Simulation summary

Q: What does DFT (r2SCAN) give for a neutral Zr-on-Ti antisite in ZrTiC2 (P4/mmm) (32-atom cell, from the pure elements) (remark: doubtful: it includes the strain energy of another functional's geometry)?
A: The formation energy is -0.31 eV.

Task: estimate the DFT-PBEsol result for a Mg_Zn⁰ center in MgZnO₂ (R-3m) (in-plane biaxial strain of -1.5%, (0001) orientation (pseudocubic {111}), 28-atom simulation cell, elemental phases as reference).
Answer: formation energy -2.87 eV

Q: What does SevenNet-l3i5+D3(BJ) (machine-learned potential) give for an Al_Cu⁰ center in chalcopyrite copper aluminium diselenide (I-42d) (32-atom supercell, referenced to the pure elements)?
A: The formation energy is 0.48 eV.

Q: What does DFT (r2SCAN) give for a Va_N⁰ center (site 6 of 6) in Ga₂AlN₃ (Cm) (36-atom supercell, referenced to the pure elements)?
A: The formation energy is 5.28 eV.

Task: estimate the DFT (LDA) result for a Va_Ge⁰ center (site 5 of 6) in SnGe₃ (P3m1) (32-atom supercell, Ge-rich conditions) (remark: doubtful: a label or description may not fit the structure that was computed).
Answer: formation energy 1.72 eV

Task: estimate the DFT (r2SCAN) result for a neutral H interstitial in Mg6CdZnO8 (P2/m) (32-atom cell, from the pure elements).
Answer: formation energy 2.57 eV

Q: What does PET-OMAD-S (machine-learned potential) give for a Hf_Ta⁰ center in HfTaN₂ (P-6m2) (36-atom supercell, referenced to the pure elements)?
A: The formation energy is -1.24 eV.

Q: What does DFT-PBE give for a Va_B⁰ center in cubic boron monoarsenide (32-atom supercell, As-rich conditions)?
A: The formation energy is 2.38 eV.

Q: What does DFT-PBEsol give for an Oᵢ⁰ center in m-hafnium dioxide (24-atom supercell, Hf-rich conditions)?
A: The formation energy is 7.03 eV.

Task: estimate the DFT (LDA) result for a Geᵢ⁰ center in cubic dimagnesium germanide (24-atom supercell, Mg-rich conditions) (remark: doubtful).
Answer: formation energy 2.52 eV

Q: What does SevenNet-0+D3(BJ) (machine-learned potential) give for a Va_Te⁰ center (6-fold site) in antimony tritelluride (R-3m) (35-atom supercell, Te-rich conditions)?
A: The formation energy is 1.15 eV.

Q: What does PET-OMat-S (machine-learned potential) give for a neutral C interstitial in CsCl-type IrGa (Pm-3m) (32-atom cell, Ir-rich) (remark: doubtful)?
A: The formation energy is 4.34 eV.